Computed values

1. SiO2 (amorphous, surface OH: 4.1 nm⁻²), band of the bend of OH bonded to Hf and Si (mixed with the Si-O stretch of O bonded to Hf and Si; the higher in wavenumber of 2 such; one mode per cell) at the reacting site after the step (O)2HfCl2* + H2O → (O)2HfCl(OH)* + HCl (earlier: HfCl4 binds at O-H and loses Cl as HCl, then the grafted group loses Cl as HCl to another O-H), 1.5 nm² cell: r2SCAN+rVV10 (remark: one small patch, and a learned potential made the glass; the product may have lower forms) contribution of the assigned motion to the band 64 %